Q: What does LDA on r2SCAN+rVV10 geometries give for an orthorhombic (Pca2_1) Hf0.5Zr0.5O2(001) ferroelectric capacitor with Mo(110) electrodes at zero bias (8 cation planes thick, ordered alloy, bcc Mo strained to fit the film, single domain, polarization counted from cubic fluorite, with Sn in place of all the outermost cations at its top interface, polarized away from the top interface) (remark: the same calculation in HSE06 missed its lab check; an interface reacted)?
A: The electron barrier Φ_e at the interface with negative bound polarization charge is 2.09 eV, the electron Schottky barrier height with polarization pointing toward the interface is 1.21 eV, the hole Schottky barrier height with polarization pointing away from the interface is 1.88 eV and the hole barrier height for polarization directed toward the interface is 2.76 eV.